DFT results

Crystal; Symmetry; System; Theory; Remark; Result; measured
Ti₃Sn; No. 221; Sc on the Ti site (Sc_Ti), doped with 4.17% scandium; GGA-PBEsol; -; average DOS within approximately ±0.4 eV of the Fermi level 1.436 states/eV per atom; -
Mg₂Sn₂GeO₈; No. 12; (100) surface, 15.0 Å thick film; HISS; doubtful: it includes the strain energy of another functional's geometry; surface energy 0.8 J m-2; -
Sr₂Mg₅Si₃; No. 99; neutral H interstitial (Hᵢ), 30-atom simulation cell; optB88-vdW; -; average DOS within approximately ±0.4 eV of the Fermi level 0.210 states/eV per atom; -
Rb₂CaZn₂Se₂S₂; No. 8; -; HSE; -; calculated electronic band gap 2.9 eV; -
MoPt₇; No. 139; neutral Pt vacancy defect (Vac_Pt) (next to 12 Pt), 40-atom simulation cell; optB88-vdW; -; average DOS within approximately ±0.4 eV of the Fermi level 1.157 states/eV per atom; -
RuSnPb₇; No. 174; -; MACE-MPA-0 (machine-learned potential); -; "G_Hill 7.86 GPa; modulus of elasticity (Hill average) 22.19 GPa; Γ-point frequency of the computational cell's topmost phonon branch 117.9 cm^-1; Poisson's ratio from the Hill-averaged bulk and shear moduli 0.411; polycrystalline longitudinal sound velocity 2.197 km/s; transverse elastic wave velocity in the polycrystal 0.855 km/s"; -
V2Ta3Nb2C7; R3m; -; GGA-PBEsol; -; "average DOS within approximately ±0.4 eV of the Fermi level 0.391 states/eV per atom; G_Hill 216.2 GPa; modulus of elasticity (Hill average) 531.0 GPa; C11 598.7 GPa; C12 162.3 GPa; C13 214.1 GPa"; -
Ga; Cmcm; (010) surface, 16.0 Å film; r²SCAN; -; vacuum work function 4.5 eV; Ga (orthorhombic, Cmce): work function 4.2 eV
CsK₂InCl₆; No. 146; neutral K on the Cs site (K_Cs), 40-atom simulation cell; HSE; -; "calculated largest spacing between adjacent energy levels near the Fermi level 5.090 eV; calculated electronic gap between occupied and empty levels 5.090 eV"; -
RuPdZnGa; No. 216; (110) surface, 6.4 Å thick film; PET-MAD-S 1.6 (machine-learned potential); -; surface energy 1.8 J m-2; -
LaRuIn; No. 189; (101̄0) surface, 12.9 Å thick film; r2SCAN+SOC; -; vacuum work function 2.6 eV; -
TiNbGe; I4/mmm; -; PET-OMAD-S (machine-learned potential); -; lowest optical-branch frequency at the BZ center (negative for an imaginary mode) 107.7 cm^-1; -
Ga₂NP; No. 8; (010) surface, 5.3 Å thick film; HSE; -; electron affinity 3.9 eV; -
TbTaO₄; No. 15; (010) surface, 5.5 Å thick film; r²SCAN; doubtful: the cell isn't fully relaxed; largest local magnetic moment (spin contribution) 5.862 μB; -
AcHO₂; No. 11; (010) surface, 12.2 Å thick film; HSEsol; -; ionization energy 4.7 eV; -
IrRhAl₄; -; (010) thin film, ca. 7 Å thick, in the ordered crystal's own setting, outermost Al sites occupied by Pt; DFT-LDA; -; average DOS within approximately ±0.2 eV of the Fermi level 0.871 states/eV per atom; -
YCuIn; P-62m; (10-10) surface, 12.9 Å film; r²SCAN; -; vacuum work function 3.3 eV; -
Hf₆GeAs₂; No. 189; (101̄0) surface, 12.4 Å thick film; HSE12s; -; vacuum work function 3.8 eV; -
Sr₈BiSb₃O₂; No. 38; -; GGA-PBEsol; -; conduction-band effective mass 0.19 m_e; -
Ba2ZnSi2SO6; P1; far pair; PBEsol+D3; doubtful: it includes the strain energy of another functional's geometry; pair interaction energy E_int (negative values indicate attraction) 0.345 eV; -
PbSnSeTe; No. 166; P on the Te site (P_Te) (next to 6 Sn), 1/8 substitution; DFT-LDA; doubtful: it includes the strain energy of another functional's geometry; energy of substitution 1.2 eV; -
Sr8Ca; I4/mmm; (101) surface, 10.6 Å film; GGA-PBEsol; -; vacuum work function 2.5 eV; -
IrB; No. 129; (100) surface, 12.8 Å thick film; r²SCAN; -; vacuum work function 5.1 eV; -
Rb₂As₃; No. 69; neutral As vacancy defect (Vac_As) (site 2 of 2), 30-atom simulation cell; DD-r2SCANH; -; "calculated electronic gap between occupied and empty levels 0.834 eV; net spin magnetic moment per cell 1 μB; largest local magnetic moment (spin contribution) 0.174 μB"; -
MgTi2Mo; -; (110) film, about 9 Å thick (on the ordered crystal's own axes), with Ag for the outermost Mg; r²SCAN; -; average DOS within approximately ±0.2 eV of the Fermi level 1.045 states/eV per atom; -
wolframite-type ScNbO₄; -; Ir on the Nb site (Ir_Nb), 1/4 substitution; HISS; -; "calculated electronic gap between occupied and empty levels 2.330 eV; net spin magnetic moment per cell 2 μB; largest local magnetic moment (spin contribution) 1.070 μB"; -
In5N2AsSb2; Cm; -; r²SCAN; -; minimum atomic pair distance r_min 2.172 Å; -
Pd₃Ge; No. 140; neutral Pd vacancy defect (Vac_Pd) (12-fold site), 32-atom simulation cell; r²SCAN; -; average DOS within approximately ±0.4 eV of the Fermi level 0.321 states/eV per atom; -
BaSb₂B₂O₇; No. 155; -; PBEsol+D3(BJ); -; conduction-band effective mass 0.61 m_e; -
Hf₃Ru₂Pd; No. 123; (101) surface, 12.1 Å thick film; rev-vdW-DF2; -; calculated electronic band gap 0.0 eV; -
CuIn₂S₂Se₂; No. 5; neutral S vacancy defect (Vac_S), 35-atom simulation cell; DFT-LDA; -; average DOS within approximately ±0.4 eV of the Fermi level 0.550 states/eV per atom; -
millerite (NiS); R3m; (11-20) surface, 4.7 Å film; GGA-PBEsol; -; surface energy 0.9 J m-2; -